First-principles data

With HSE06+D3(BJ), we obtain for a sheet of USb2O6 in C2/m, #12 (1 monolayer) an E_vac − E_CBM of 3.2 eV.
Calculations on the (110) surface of BaCaZnAs2 in Cmc21 (8.4 Å film) with r²SCAN yield an E_vac − E_CBM of 1.6 eV.
Calculations on a (100)-oriented surface of CuMnBiSe3 in P21/m, #11 (15.1-Å-thick slab) with r2SCAN+rVV10 (remark: not the ground state) yield an E_vac − E_CBM of 4.2 eV.
Calculations on the (010) surface of ZnSnO3 in Pnc2 (15.6 Å film) with mBEEF yield an E_vac − E_CBM of 4.8 eV.
Calculations on a (11-20)-oriented surface of RbHgBiBr6 in P312, #149 (11.0-Å-thick slab) with HSEsol yield an E_vac − E_CBM of 3.6 eV.
With HSE, we obtain for a (010)-oriented surface of Ca5MgS6 in C2/m, #12 (17.7-Å-thick slab) an E_vac − E_CBM of 1.6 eV.
With HSE, we obtain for a (010)-oriented surface of In3Al2As4Sb in Imm2, #44 (8.5-Å-thick slab) an E_vac − E_CBM of 3.8 eV.
With r²SCAN, we obtain for a (001)-oriented surface of RhTaO4 in P2/c, #13 (5.1-Å-thick slab) an E_vac − E_CBM of 5.4 eV.